Computed values

NbPd₂Zn intermetallic (Fmmm, no. 69), lattice parameters set to VPd₂Zn values / PBEsol / electronic density of states near the Fermi level (within about 0.4 eV) 0.770 states/eV per atom / highest zone-center phonon frequency of the computed cell 272.0 cm^-1
Pt2AgB (Cmmm) / HSE12s / electronic density of states near the Fermi level (within about 0.4 eV) 0.253 states/eV per atom
Sc6ZnHg2Al3 (Cmmm) / HSE06 / electronic density of states near the Fermi level (within about 0.4 eV) 0.448 states/eV per atom / highest zone-center phonon frequency of the computed cell 301.2 cm^-1 / enthalpy of mixing ΔH_mix from the P4/mmm end members Sc₂ZnAl and Sc₂HgAl 3.811 meV atom⁻¹
Ti6Nb2VZn3 (Cmmm), +1.2% biaxial strain in the (001) plane / PBEsol / electronic density of states near the Fermi level (within about 0.4 eV) 1.268 states/eV per atom / strain energy 2.374 meV atom⁻¹ / half-trace of the in-plane stress tensor (compression negative) 1.888 GPa
Sc6AlSnC2 (Fm-3m) / LDA / electronic density of states near the Fermi level (within about 0.4 eV) 0.335 states/eV per atom / Hill shear modulus 93.57 GPa / aggregate Young's modulus Y (VRH) 220.9 GPa / highest zone-center phonon frequency of the computed cell 555.9 cm^-1 / νH 0.180 / longitudinal acoustic velocity (polycrystalline average) 7.552 km/s
Ti₂NbC₂Si (P6₃mc, no. 186) / WC / electronic density of states near the Fermi level (within about 0.4 eV) 0.324 states/eV per atom
BaPt4O8 (R-3m) / LDA (remark: doubtful: a missing or small moment may come from starting with too little spin, or none) / electronic density of states near the Fermi level (within about 0.4 eV) 0.695 states/eV per atom
tantalum hafnium aluminum boride (TaHf₂AlB₈) (P6/mmm, no. 191), lattice parameters set to TaNb₂AlB₈ values / MS2 / electronic density of states near the Fermi level (within about 0.4 eV) 0.173 states/eV per atom
Sr₃Ca₃Pt₃AgAu₂ (C2, no. 5) / AM05 / electronic density of states near the Fermi level (within about 0.4 eV) 0.386 states/eV per atom / enthalpy of mixing ΔH_mix from the Amm2 end members SrCaPtAu and SrCaPtAg -1.373 meV atom⁻¹
nickel cobalt germanide (NiCoGe₄) (Cmmm, no. 65) / r2SCAN / electronic density of states near the Fermi level (within about 0.4 eV) 0.356 states/eV per atom / highest zone-center phonon frequency of the computed cell 314.3 cm^-1
CaLaIrRuSn₂ (Pmm2, no. 25) / r2SCAN / electronic density of states near the Fermi level (within about 0.4 eV) 0.543 states/eV per atom / highest zone-center phonon frequency of the computed cell 207.4 cm^-1 / enthalpy of mixing ΔH_mix from the P4mm end members CaLaRu₂Sn₂ and CaLaIr₂Sn₂ -11.87 meV atom⁻¹
TiIrPt2 (P4/mmm) / HSE06 / electronic density of states near the Fermi level (within about 0.4 eV) 0.412 states/eV per atom
InGa₄AlNSb₅ (Cm, no. 8) / HSE06 / electronic density of states near the Fermi level (within about 0.4 eV) 0.099 states/eV per atom
FePt₂Ni intermetallic (Cmmm, no. 65) / HSE06 / electronic density of states near the Fermi level (within about 0.4 eV) 0.306 states/eV per atom / spin polarization ratio near the Fermi energy -42.82 % / maximum spin magnetic moment on a single atom 3.747 Bohr magnetons
Co3InC (Pm-3m) / HSE06 (remark: doubtful: a missing or small moment may come from starting with too little spin, or none) / electronic density of states near the Fermi level (within about 0.4 eV) 0.355 states/eV per atom / highest zone-center phonon frequency of the computed cell 709.5 cm^-1
CrMoAu₁₀ intermetallic (C2/m, no. 12) / HSE06 / electronic density of states near the Fermi level (within about 0.4 eV) 0.314 states/eV per atom / spin polarization ratio near the Fermi energy 7.27 % / maximum spin magnetic moment on a single atom 4.177 Bohr magnetons